{"formula": "CoAlF6", "sg": "R-3", "case": "(10-10) surface, 7.2 Å film", "xc": "DFT-PBEsol", "surface energy [J m⁻²]": 0.6}
{"formula": "Cd6S4SeTe", "sg": "#1", "case": "manganese dopant on a cadmium site (Mn_Cd) (next to 2 S, 1 Se and 1 Te), 1 in 12", "xc": "PBEsol+SOC", "total spin magnetic moment of the cell [μB]": 5, "highest spin magnetic moment among all atomic sites [μB]": 4.227, "magnitude of the largest atomic orbital magnetic moment [μB]": 0.014}
{"formula": "ZrNi2Cu", "sg": "#139", "case": "neutral zirconium-on-nickel antisite defect (Zr_Ni), 32-atom cell", "xc": "DFT-r2SCAN", "average outward breathing displacement of the defect's nearest neighbours [Å]": 0.074, "maximum host-atom displacement Δr_max [Å]": 0.153}
{"formula": "Sr2Zn3O5", "sg": "#71", "xc": "DFT-PBEsol", "average volume per atom [Å³ per atom]": 13}
{"formula": "MgCuInTe3(010) surface", "sg": "#8", "case": "8.9 Å film", "xc": "DFT-PBEsol", "surface energy [J m⁻²]": 0.3}
{"formula": "In4Ga2P5As", "sg": "#8", "case": "sulfur dopant on a phosphorus site (S_P) (site 2 of 5), 1 in 15", "xc": "DFT (LDA)", "remark": "doubtful: it includes the strain energy of another functional's geometry", "energy of substitution [eV]": -0.1}
{"formula": "CrB-type MnB(001) surface", "case": "13.2 Å film", "xc": "DFT-r2SCAN", "surface energy [J m⁻²]": 2.9}
{"formula": "NiPdGe", "sg": "#189", "experimental value": "NiPdGe (PbFCl type, P4/nmm): density = 9.74 g/cm³ (X-ray density, X-ray diffraction)", "xc": "DFT-r2SCAN", "ρ_calc [g/cm3]": 9.730, "mean nearest-neighbour (NN) spacing [Å]": 2.482, "unit-cell parameter a [Å]": 6.796, "unit-cell edge length c [Å]": 3.043, "average distance d_avg from Pd to the 4 nearest atoms [Å]": 2.457, "average distance d_avg from Ni to the 4 nearest atoms [Å]": 2.605}
{"formula": "MoWVReS8", "sg": "#8", "xc": "rVV10", "mixing enthalpy with respect to Imm2 W2VReS8 and Imm2 Mo2VReS8 [meV atom⁻¹]": -1.158}
{"formula": "NbVAu10", "sg": "#12", "xc": "DFT-r2SCAN", "remark": "not the ground state", "net spin moment [μ_B/atom]": 0.1}
{"formula": "Cd4FeOSe4(100) surface", "sg": "#82", "case": "4.5 Å film", "xc": "LDA+SOC", "net spin moment [μ_B/atom]": 0.4}
{"formula": "BaIr2Sn2(101) surface", "sg": "#139", "case": "4.2 Å film", "xc": "DFT-PBEsol", "work function [eV]": 4.2}
{"formula": "WCrMn4", "sg": "#216", "case": "copper dopant on a chromium site (Cu_Cr), 1 in 4", "xc": "DFT-PBEsol", "unit-cell parameter a [Å]": 6.509, "mean distance between the dopant and its 16 nearest neighbours [Å]": 2.723, "relative change in volume per atom [%]": 0.163}
{"formula": "YNiAl4", "sg": "#11", "case": "neutral yttrium monovacancy (V_Y), 24-atom cell, from the pure elements", "xc": "optB88-vdW", "remark": "doubtful: it includes the strain energy of another functional's geometry", "formation enthalpy [eV]": 3.0}
{"formula": "K4AgCl5", "sg": "#79", "xc": "DFT-HSE06", "calculated band-gap energy [eV]": 4.6}
{"formula": "FeCoAl", "sg": "#156", "case": "neutral cobalt monovacancy (V_Co) (14-fold site), 36-atom cell, from the pure elements", "xc": "DFT-HSE06", "remark": "doubtful: it includes the strain energy of another functional's geometry", "formation enthalpy [eV]": 1.1}